Calculated properties

r²SCAN+rVV10 run on the (101) surface of non-polar orthorhombic (Pbcn) Hf0.5Zr0.5O2, with water at a chemical potential of -1.5 eV from a free molecule's energy at 0 K, lowest termination found (remark: this method missed its lab check) finished: γ_s = 1.56 J m⁻²